Calculated properties

the Mo(110)/wz-Al0.67Sc0.33N(0001)/Mo(110) heterostructure under short-circuit conditions (8 cation planes thick, ordered alloy with zigzag chains of the rarer cation, bcc Mo strained to fit the film, abrupt single-domain model, with Al in place of the metal of the electrode's first plane at its top interface, polarized toward the top interface) was studied in HSE06 band edges on the r²SCAN+rVV10 line-up (remark: this method missed its lab check; an electrode reconstructed), where its Φn (P pointing away from the interface) equals 1.39 eV, its Φn (P pointing toward the interface) equals 1.72 eV, its p-type SBH (polarization away from the interface) equals 2.87 eV and its hole injection barrier at the electrode to which the polarization points equals 2.54 eV.

Within HSE06 on r²SCAN geometries, an In atom (neighbours O at 2.03, 2.06, 2.11 and 2.13 Å; nearest metal Zn at 3.09 Å; 7.7 Å from the defect) at an O vacancy holding one H (charge 0; as H on metal; the missing O was bonded to 1 In and 2 Ga; nearest metals Ga at 1.7 Å, Ga at 1.7 Å, Zn at 2.9 Å, In at 3.4 Å and Zn at 3.5 Å) in InGaZnO4 quenched into the amorphous state at 270 K ps⁻¹ (remark: a learned potential made the glass; this form is never the stable one in HSE06) is found to have a l = 0 component of the spin population in the atom's PAW augmentation sphere of 0.003 electrons, a p-projected spin density integrated over the atomic PAW sphere of 0.002 electrons and a d contribution to the atomic spin moment inside the PAW sphere of 0.001 electrons.